First-principles data

VSn<sub>3</sub>S<sub>4</sub>Se<sub>4</sub> (P-3m1), -3% [1-100] uniaxial strain by PBE+D3(BJ) -> lattice constant a 3.582 Å, lattice constant c 23.48 Å, density 5.315 g/cm³, mean distance to the nearest neighbour 2.557 Å, shortest distance from S to its first shell of neighbours 2.543 Å, longest distance from S to its first shell of neighbours 2.582 Å
Ni<sub>2</sub>SiGe (Pmc2<sub>1</sub>) by PBE -> lattice constant a 3.451 Å, lattice constant b 5.729 Å, lattice constant c 5.250 Å, density 6.978 g/cm³, mean distance to the nearest neighbour 2.317 Å, shortest distance from Ge to its first shell of neighbours 2.345 Å
Bi2MnFeO6 (R3), -1.5% biaxial strain in the (0001) plane by PBEsol -> lattice constant a 5.409 Å, lattice constant c 13.68 Å, density 8.979 g/cm³, mean distance to the nearest neighbour 2.013 Å, shortest distance from O to its first shell of neighbours 1.911 Å, longest distance from O to its first shell of neighbours 2.055 Å
HgZnTe<sub>2</sub> (P-4m2) by PBE -> lattice constant a 4.523 Å, lattice constant c 6.457 Å, density 6.552 g/cm³, mean distance to the nearest neighbour 2.740 Å